Simulation summary

When pseudowollastonite-type BaGeO3 in C2/c is calculated with DFT (r2SCAN), the bulk modulus B_0 is 63 GPa.